Simulation summary

Within r2SCAN meta-GGA, AgLiCsCl2I (#4) is found to have an average electron effective mass of 0.43 m_e.